{"formula": "α-tin selenide", "xc": "the study of doping limits (r²SCAN+rVV10, against HSE06's band edges)", "E_C − E_F at the n-type doping limit [eV]": -0.04, "p-type doping limit above the VBM [eV]": -0.40, "doping limit (lesser of n-type and p-type) [eV]": -0.40}
{"formula": "monoclinic Mg2ZnS3", "sg": "Cc, #9", "xc": "the study of doping limits (r²SCAN+rVV10, against HSE06's band edges)", "E_C − E_F at the n-type doping limit [eV]": 0.19, "p-type doping limit above the VBM [eV]": 0.26}
{"formula": "cubic Ca6Sn2NF", "sg": "Fm-3m, #225", "xc": "the study of doping limits (r²SCAN, against HSE06's band edges)", "E_C − E_F at the n-type doping limit [eV]": 0.04, "p-type doping limit above the VBM [eV]": -0.94, "doping limit (lesser of n-type and p-type) [eV]": -0.94}
{"formula": "stannite-type CuZn2GaS4", "xc": "the study of doping limits (r²SCAN+rVV10, against HSE06's band edges)", "E_C − E_F at the n-type doping limit [eV]": 0.912, "p-type doping limit above the VBM [eV]": 0.35}
{"formula": "orthorhombic BaAl4Se7", "sg": "Pmn21, #31", "xc": "the study of doping limits (r²SCAN, against HSE06's band edges)", "E_C − E_F at the n-type doping limit [eV]": 1.04, "p-type doping limit above the VBM [eV]": 0.05, "max(n-type doping limit below CBM, p-type doping limit above VBM) [eV]": 1.04}
{"formula": "cubic Mg6TiO8", "sg": "Fm-3m, #225", "xc": "the study of doping limits (r²SCAN, against HSE06's band edges)", "E_C − E_F at the n-type doping limit [eV]": 0.40, "p-type doping limit above the VBM [eV]": 2.41}
{"formula": "monoclinic Cs2Si2Se5", "sg": "C2/c, #15", "xc": "the study of doping limits (r²SCAN+rVV10, against HSE06's band edges)", "E_C − E_F at the n-type doping limit [eV]": 0.85}
{"formula": "CuIn3Sb2Te2", "sg": "P-4m2", "xc": "the study of doping limits (r²SCAN+rVV10, against HSE06's band edges)", "E_C − E_F at the n-type doping limit [eV]": -0.18, "doping limit (lesser of n-type and p-type) [eV]": -0.18}
{"formula": "triclinic CuZn3InS5", "sg": "P1, #1", "xc": "the study of doping limits (r²SCAN, against HSE06's band edges)", "E_C − E_F at the n-type doping limit [eV]": 0.64, "p-type doping limit above the VBM [eV]": 0.52}
{"formula": "monoclinic InSbS4", "sg": "P2/m, #10", "xc": "the study of doping limits (r²SCAN+rVV10, against HSE06's band edges)", "E_C − E_F at the n-type doping limit [eV]": -0.30, "p-type doping limit above the VBM [eV]": 0.65}
{"formula": "orthorhombic KCuHfS3", "sg": "Cmcm, #63", "xc": "the study of doping limits (r²SCAN+rVV10, against HSE06's band edges)", "E_C − E_F at the n-type doping limit [eV]": 0.16, "p-type doping limit above the VBM [eV]": -0.69}
{"formula": "cuprite (cuprous oxide)", "xc": "the study of doping limits (r²SCAN, against HSE06's band edges)", "E_C − E_F at the n-type doping limit [eV]": 0.51, "p-type doping limit above the VBM [eV]": -0.85}